Simulation summary

* bare hexagonal La2O3(0001), etch step *LaBr2 + HBr(g) → *LaBr2-Br + H (on 1 O), where Br is shared with La (HBr splitting its H-Br bond; once the site has reacted with 2 HBr), 1.20 nm² cell: r2SCAN+rVV10 length of the new La-Br bond in the product 3.11 Å